{"formula": "4H-SiC", "case": "Be substitutional on Si neighboring a P substitutional on Si, 4H polytype, charge 0, spin 1/2, on the hexagonal site of Si and the quasi-cubic site of Si, about C1 symmetry, nucleus: C with 3 Si at 1.86 Å, with the most spin", "xc": "DD-PBE0 on HSE06 geometries", "isotropic HFCC for ¹³C [MHz]": 61.1, "anisotropic ¹³C HFC A_aniso (A∥ = A_iso + 2A_aniso) [MHz]": 49.0, "spin density integrated over the atom's Voronoi cell [electrons]": 0.530}
{"formula": "C", "sg": "Fd-3m, #227", "case": "Pt substitutional, charge -2, spin 1, about C3v symmetry, nucleus: C with 4 C at 1.54 to 1.57 Å, 2.91 Å from the atom with the most spin, mean of 6 alike", "xc": "r2SCAN on HSE06 geometries", "remark": "the ground state is unsure; in a test radical the isotropic part was over 25% off the all-electron value", "isotropic HFCC for ¹³C [MHz]": 9.54, "anisotropic ¹³C HFC A_aniso (A∥ = A_iso + 2A_aniso) [MHz]": 0.58}